Y5PdIn4 (P4/mmm) was studied in DFT-PBEsol, where its bulk modulus equals 69 GPa.

Within PET-OMat-S (machine-learned potential), Ca4Zn4AsP3H4 (Cm) is found to have a bulk modulus of 57 GPa.

Within MACE-MPA-0+D3(BJ) (machine-learned potential), AlGa4NP4 (P1) is found to have a bulk modulus of 93 GPa.

LaNiCu2 (P-1) was studied in MACE-MPA-0 (machine-learned potential) (remark: doubtful: it relaxed to a cell whose proportions differ from the given one's by over 8%), where its bulk modulus equals 73 GPa.

Within MACE-MPA-0 (machine-learned potential), Ca3MgS2O2 (Cmmm) is found to have a bulk modulus of 77 GPa.

Zn2CdIn3P3Se3 (Cm) was studied in PET-MAD-S 1.6 (machine-learned potential), where its bulk modulus equals 59 GPa.

CdHg3Se4 (I-42m) was studied in DFT-r2SCAN, where its bulk modulus equals 50 GPa.

Ga2BiSbO8 (Cmmm) was studied in DFT-PBEsol, where its bulk modulus equals 180 GPa.

Within PET-OMat-S (machine-learned potential), TiRh3Au5 (Imm2) is found to have a bulk modulus of 162 GPa.

ZrTa2MoS8 (Pmm2) was studied in rVV10, where its bulk modulus equals 51 GPa.

Within MACE-MPA-0 (machine-learned potential), Hf5NbRh4 (P4/mmm) is found to have a bulk modulus of 164 GPa.

ZrPtNi4 (F-43m) was studied in DFT-r2SCAN, where its bulk modulus equals 221 GPa.

Within SOGGA, LaYbSe2S (Cmc21) is found to have a bulk modulus of 71 GPa.

Within DFT-r2SCAN, BaCa3Sb2O (I4mm) is found to have a bulk modulus of 39 GPa.

CrNi5Zn4 (P4/mmm) was studied in DFT-PBEsol, where its bulk modulus equals 187 GPa.

Within EAM (force field), ZrNiPt7 (Fmm2) is found to have a bulk modulus of 222 GPa.

Within PET-OMat-S (machine-learned potential), Cu3Ru3Nb2 (P-3m1) is found to have a bulk modulus of 187 GPa.

Within MACE-MPA-0 (machine-learned potential), Hf2B3C (Imm2) is found to have a bulk modulus of 239 GPa.

Ca4Pt4SiGe3 (R3) was studied in DFT-PBEsol, where its bulk modulus equals 82 GPa.

Si6CSn5 (C2) was studied in SevenNet-0 (machine-learned potential), where its bulk modulus equals 63 GPa.

Mg2MnI6 (P-31m) was studied in rVV10, where its bulk modulus equals 20 GPa.

Within PET-OMat-S (machine-learned potential), lacunar spinel V4GeSe8 is found to have a bulk modulus of 53 GPa.

Pb5GeSe6 (P-62m) was studied in PET-OMat-S (machine-learned potential), where its bulk modulus equals 45 GPa.

Mg6Ir2Rh (P-3m1) was studied in PET-OMAD-S (machine-learned potential), where its bulk modulus equals 90 GPa.

Na6CdGe2 (C2/m) was studied in PET-OMat-S (machine-learned potential), where its bulk modulus equals 17 GPa.

In the lab, Lu2O3 (Ia-3) shows a bulk modulus of 139 GPa (293 K). A-type Lu2O3 (P-3m1) was studied in DFT-r2SCAN, where its bulk modulus equals 166 GPa.

Mn6Sn2CN (C2/m) was studied in DFT-PBEsol, where its bulk modulus equals 160 GPa.

LaIrAl (Pnma) was studied in PET-OMAD-S (machine-learned potential), where its bulk modulus equals 101 GPa.

Within DFT-PBEsol, SrNiCu2 (R3m) is found to have a bulk modulus of 69 GPa.

SrAl2S4 (I422) was studied in DFT-PBEsol, where its bulk modulus equals 40 GPa.

Co3Zn2Ge2 (R-3m) was studied in MACE-MPA-0 (machine-learned potential), where its bulk modulus equals 161 GPa.

MgAg2SiSSe3 (Cm) was studied in SevenNet-0+D3(BJ) (machine-learned potential), where its bulk modulus equals 49 GPa.